Calculated properties

Within r²SCAN, substitutional Zn on the Al site complexed with an O-site vacancy ($\mathrm{Zn_{Al}}$–$\mathrm{V_{O}}$) in sapphire (alumina) (charge -1, atom: Al with 5 O at 1.80 to 2.00 Å, 2.0 Å from the defect) is found to have a QTAIM atomic charge of Al in the ground state of 2.48 e and a Bader charge difference Δq of Al (defective minus pristine crystal) of -0.04 e.